## amorphous InGaZnO4, Zn atom (bonded to 4 O; 1.66 Å from the defect) at an O vacancy (charge 0; the missing O was bonded to 1 In and 3 Zn; nearest metals Zn at 1.7 Å, Zn at 1.9 Å, In at 2.0 Å, Zn at 2.5 Å and Ga at 3.5 Å)
HSE06 on r2SCAN geometries results
remark: such values missed their lab check; a learned potential made the glass; it may ionize in a larger cell
quadrupole coupling C_Q of ⁶⁷Zn: -16.9 MHz